Computed values

| crystal | case | functional | remark | stable charge with the Fermi level at the VBM of monolayer MoS2 [e] | stable charge with the Fermi level at the CBM of monolayer MoS2 [e] |
|---|---|---|---|---|---|
| O vacancy with 2 N in place of 2 O beside it near the interface of amorphous HfO2 on monolayer MoS2 | in the amorphous HfO2, 1.1 Å away from interface 1 | TASK | one site in one model; shallow levels aren't counted; involves a charge at which two N have bonded as N2 or its anion; the defect moves or rebonds away from this site; includes a wider rearrangement of the stack | 6 | 0.00 |
| Mo_Al near the amorphous Al2O3/MoS2 monolayer heterointerface | d = 2.0 Å from interface 1 into a-Al2O3, local coordination 4 × O | TASK | one site in one model; shallow levels aren't counted; includes a wider rearrangement of the stack; the defect moves or rebonds away from this site | 3 | 2 |